DFT results

Q: What does HSE06@PBE give for PbGeSi4N8 [Pm, no. 6]?
A: The computed smallest direct gap is 2.864 eV.

Q: What does DFT-LDA give for the barium titanium tin oxide Ba2TiSnO6 [I4/mmm, no. 139] (on the lattice of Sr2TiSnO6)?
A: The computed smallest direct gap is 3.409 eV.